{"formula": "monoclinic HfO2(001)/amorphous SiO2 stack", "case": "Hf atom (bonded to 5 O at 1.98 to 2.26 Å and 1 Hf at 3.23 Å; 1.8 Å from the defect's centre; 1.6 Å into the monoclinic HfO2 from the interface) at an O vacancy (charge 0; 0.8 Å into the monoclinic HfO2 from the interface) in a stack", "xc": "HSE06 ΔSCF", "remark": "atoms' shifts narrowly missed their lab check; one small model of the interface; the frozen core made Hf's shifts 21% too large in test molecules", "core-level Hf 4f binding-energy shift (relative to the same atom without the defect) [eV]": -0.11}